DFT results

cubic barium bismuth oxide (BaBiO3) in Pm-3m
functional: RPBE
density of states within about 0.2 eV of the Fermi level: 0.183 states/eV per atom

rhombohedral tin nickel telluride (SnNiTe2) in R-3m
functional: PBEsol
energy of formation: -0.15 eV per atom